HSEsol run on Zr8Ir5RhCo2 (Cm) (remark: doubtful: it includes the strain energy of another functional's geometry) finished: alloy formation enthalpy from the Pm parent compounds Zr4Rh3Co and Zr4Ir3Co = -7.255 meV atom⁻¹
HSE run on Zr4IrRh2Co (Pm) (remark: doubtful: it includes the strain energy of another functional's geometry) finished: alloy formation enthalpy from the Pm parent compounds Zr4Rh3Co and Zr4Ir3Co = -6.654 meV atom⁻¹